DFT results

Q: What does LAK on r2SCAN geometries give for an O atom (bonded to 3 In; 3.06 Å from the defect) at interstitial H (charge +1; as a hydroxyl; nearest metals Ga at 2.3 Å, In at 2.7 Å, In at 2.7 Å, In at 2.9 Å and In at 2.9 Å) in amorphous In-Ga-Zn oxide (In:Ga:Zn = 3:1:2) (remark: such values missed their lab check; a learned potential made the glass; includes a lasting rearrangement of the glass)?
A: The ¹⁷O quadrupole coupling constant (C_Q) is 2.79 MHz.

Task: estimate the LAK on r2SCAN geometries result for an O atom (bonded to 1 Ga and 3 Zn; 3.19 Å from the defect) at an O vacancy (charge +2; the missing O was bonded to 2 Ga and 1 Zn; nearest metals Ga at 1.8 Å, Zn at 1.9 Å, Ga at 2.7 Å, In at 3.1 Å and Zn at 3.1 Å) in amorphous In-Ga-Zn oxide (In:Ga:Zn = 1:3:6) (remark: such values missed their lab check; a learned potential made the glass; the sign means little, as η is near 1).
Answer: ¹⁷O quadrupole coupling constant (C_Q) -4.39 MHz

Q: What does HSE06 on r2SCAN geometries give for an O atom (bonded to 3 Ga at 1.85 to 1.95 Å) (the 2nd highest in coupling of 3 such) in amorphous Ga2O3 (quenched sample no. 6, free of defects) (remark: such values missed their lab check; a learned potential made the glass)?
A: The ¹⁷O quadrupole coupling constant (C_Q) is 5.67 MHz.

Task: estimate the HSE06 on r2SCAN geometries result for an O atom (bonded to 1 In and 3 Zn; 2.93 Å from the defect) at an O vacancy holding one H (charge +1; as H on metal; the missing O was bonded to 2 In and 1 Zn; nearest metals Zn at 1.8 Å, In at 2.0 Å, In at 2.3 Å, In at 3.2 Å and Zn at 3.5 Å) in amorphous In-Zn oxide (In:Zn = 1:2) (remark: such values missed their lab check; a learned potential made the glass; the sign means little, as η is near 1).
Answer: ¹⁷O quadrupole coupling constant (C_Q) 2.43 MHz

Q: What does HSE06 on r2SCAN geometries give for an O atom (bonded to 4 In; 3.76 Å from the defect) at interstitial H (charge -1; as H on metal; nearest metals Ga at 1.6 Å, In at 2.3 Å, In at 3.0 Å, Ga at 3.4 Å and In at 3.5 Å) in amorphous indium gallium oxide with an atomic In:Ga ratio of 3:1 (remark: such values missed their lab check; a learned potential made the glass; usually not the lowest form at this charge; includes a lasting rearrangement of the glass)?
A: The ¹⁷O quadrupole coupling constant (C_Q) is -3.10 MHz.

Task: estimate the LAK on r2SCAN geometries result for an O atom (bonded to 4 Zn; to 5 Zn without the defect; 3.02 Å from the defect) at an O vacancy with one H 2.6 Å away (charge -1; as H on metal; the missing O was bonded to 1 Ga and 2 Zn; the metals nearest to the vacant site are Zn at 1.4 Å, Zn at 1.5 Å, Zn at 1.8 Å, Ga at 2.5 Å and Zn at 2.9 Å) in amorphous gallium zinc oxide with an atomic Ga:Zn ratio of 1:5 (remark: such values missed their lab check; a learned potential made the glass; it may ionize in a larger cell; metals trap two of the electrons, and in HSE06 such forms are almost never as stable as charge +1; the sign means little, as η is near 1).
Answer: ¹⁷O quadrupole coupling constant (C_Q) -2.69 MHz

Task: estimate the r2SCAN result for an O atom (bonded to 3 In at 2.12 to 2.21 Å) in amorphous In2O3 (defect-free, quenched sample 5) (remark: such values missed their lab check; a learned potential made the glass).
Answer: ¹⁷O quadrupole coupling constant (C_Q) -2.95 MHz and asymmetry parameter of the nuclear quadrupole interaction 0.86

Task: estimate the HSE06 on r2SCAN geometries result for an O atom (bonded to 2 In and 1 Ga; 3.78 Å from the defect) at interstitial H (charge +1; as a hydroxyl; nearest metals Ga at 2.4 Å, Ga at 2.5 Å, In at 2.7 Å, Ga at 2.9 Å and Ga at 3.0 Å) in amorphous mixed oxide of indium, gallium and zinc in the atomic proportions 2:3:1 (remark: such values missed their lab check; a learned potential made the glass).
Answer: ¹⁷O quadrupole coupling constant (C_Q) 6.47 MHz